A surface Ru atom (bonded to 9 Ru, and to F of the adsorbate; 0.1 Å above the adsorbate-free surface's top heavy atom; one of 7 alike) beside the adsorbed product of the step MoF6 → MoF5* + F* on bare (0001)-oriented ruthenium surface (surface concentration Γ = 0.99 nm⁻²) was studied in r2SCAN+rVV10 (remark: the product may have lower forms), where its lower end of the Ru–Ru bond-length range equals 2.58 angstrom, its Ru-Ru bond length (max) equals 2.76 angstrom and its d(Ru–F_ads) equals 2.16 angstrom.